Crystal  Space group  System  Functional  Remark  Result
ferroelectric LiNbO3  R3c  chlorine at an interstitial site  DFT-r2SCAN  the guest may have taken a host atom's site; this charge state isn't settled  shortest Cl–O bond length, q = +5 1.51 angstrom
GaEt3 adsorbed on hydroxylated α-Al2O3(0001), with 15.3 bridging OH per nm²  -  coverage 0.73 per nm², intact  rev-vdW-DF2//r²SCAN+rVV10  not checked against measurements  E_ads (negative for stable adsorption) -1.05 eV
SiO2 (amorphous, dried, strained exposed Si, 1.4 free OH/nm²)  -  reaction MoOCl4 → MoOCl3* + Cl*, 1.45 nm² cell, gas at 10 Pa  transition-state theory on ωB97M-V//r²SCAN+rVV10  r2SCAN+rVV10 missed its lab check on sticking probabilities; a higher saddle may lie on the way; an upper limit; no saddle was found; one patch of a glass that a learned potential made; the slab has a lower form  log10 of the net turnover frequency in s⁻¹ at 150 °C, neglecting competing reactions 4.2; log10 of the net turnover frequency in s⁻¹ at 250 °C, neglecting competing reactions 4.2; log10 of the net turnover frequency in s⁻¹ at 350 °C, neglecting competing reactions 4.1; log10 of the net turnover frequency in s⁻¹ at 450 °C, neglecting competing reactions 4.1
non-crystalline InGaZnO4 carrying 6.9 OH per nm² of surface  -  surface Zn atom (bonded to 3 O, and to N of the adsorbate; 1.0 Å below the adsorbate-free surface's top heavy atom) beside intact adsorbed SiMe2(NMe2)2, coverage 0.86 per nm²  r²SCAN on r²SCAN+rVV10 geometries  one small patch, and a learned potential made the glass; the surface is metastable, as it has a lower form; a bond of the surface opens  Zn Bader charge (ground state) 1.27 e; Bader charge of Zn with the core hole (hole charge included) 1.86 e
the gas-phase dissociation SiMe3(OPh) → SiMe2(OPh) + CH3  -  -  ωB97M-V//ωB97X-D3(BJ)  not checked against measurements  bond strength (BDE, 0 K) 4.08 eV
amorphous indium gallium oxide with an atomic In:Ga ratio of 2:1  -  12 non-hydroxyl O atoms (those within 4 Å of the defect) at interstitial H (charge -1; as a hydroxyl; nearest metals In at 2.5 Å, Ga at 2.5 Å, In at 2.6 Å, In at 2.6 Å and In at 2.9 Å)  DFT-r2SCAN  not checked against measurements; a learned potential made the glass; it may ionize in a larger cell; metals trap two of the electrons, and in HSE06 such forms are almost never as stable as charge +1; includes a lasting rearrangement of the glass; without the cell's charged background, about 0.2 eV higher per unit of positive charge  mean initial-state ΔEB(O 1s) relative to the same atoms with no defect -0.02 eV
freestanding HfO2 membrane with (001) faces and 6 cation layers, derived from the polar oIII polymorph (Pca2_1)  -  polar axis c, with 3 H2O taken up on each face and 1 × (H⁺ taken off on the positive face and H⁺ added on the negative face) per 26 Å² cell  LDA on r²SCAN+rVV10 geometries  not checked against measurements  surface energy γ (mean of both faces, relative to the crystal and free H2O at 0 K) -1.14 J m⁻²; energy measured from the monoclinic (P21/c) bulk and a reservoir of free H2O at 0 K -262.4 meV per cation; bulk energy difference ΔE, parent phase minus monoclinic (P21/c) phase 48.6 meV per cation
gas-phase dissociative ionization e⁻ + RuCpEt(CO)2 → RuEt(CO)2⁺ + Cp + 2 e⁻  -  -  r²SCAN-D4//ωB97X-D3(BJ)  not checked against measurements  thermochemical threshold Eth(0 K) 10.70 eV
NH3/Mo(111)  -  1.2 nm² cell  harmonic free energies on r²SCAN+rVV10//rev-vdW-DF2  rough, and ignores reactions  equilibrium θ under NH3 (10 Pa, 200 °C) 0.8 per nm²; equilibrium θ under NH3 (10 Pa, 300 °C) 0.0 per nm²; equilibrium θ under NH3 (10 Pa, 400 °C) 0.0 per nm²
RuAl  Pm-3m  free-standing 0.84 nm thick (110) film, 4 atomic layers  PBEsol + non-self-consistent spin-orbit coupling on rescaled r²SCAN geometries  functionals differ widely on its moments  N(EF) 0.880 states/(eV atom)
(3 NH2 + 1 NH3) per 4 top Al atoms on AlN(0001)  -  acetylacetone (enol) adsorbed, 1.00 nm² cell, gas at 10 Pa  transition-state theory on optB88-vdW//r²SCAN+rVV10  not checked against measurements; the polar slab has an unscreened field  log10 of the equilibrium site occupancy (fraction of sites) by the intact molecule at 250 °C, neglecting reactions -6.6
the gas-phase ion-pair formation e⁻ + NiH(acac) → Ni(acac)⁺ + H⁻ + e⁻  -  acac: acetylacetonato  B2GP-PLYP-D3(BJ)//ωB97X-D3(BJ)  not checked against measurements  thermochemical threshold Eth(0 K) 8.99 eV